{"compound": "(110) 180° DW in the tetragonal phase of BaTiO3", "system": "both lattice directions normal to the polar axis strained by -3%", "method": "HSE06 on r2SCAN+rVV10 geometries", "remark": "not checked against measurements; may not be converged with the cell's length", "domain-wall sideways-motion barrier per unit area (entire wall advancing one step) [mJ/m²]": 138.5}
{"compound": "180° domain wall on the (31-40) plane in wurtzite BN", "system": "an IDB* broken by a kink at every 3.5 cells, which steps forward by shifting these kinks along, with both directions across the polar axis strained by -4%", "method": "DFT (PBEsol)", "remark": "not checked against measurements; the path didn't fully converge", "domain-wall sideways-motion barrier per unit area (entire wall advancing one step) [mJ/m²]": 512.3}
{"compound": "180° domain wall of (010) orientation in ZrO2 in its polar orthorhombic Pca2_1 structure", "system": "with the tetragonal pattern reversed and the polar layers shifted by half a cell, strained across the polar axis by 0% along a and +3% along b", "method": "r2SCAN meta-GGA", "remark": "not checked against measurements; the cell's two walls may interact; the path didn't fully converge", "coherent domain-wall motion barrier per step, with O kept in its cation tetrahedron [mJ/m²]": 326.9}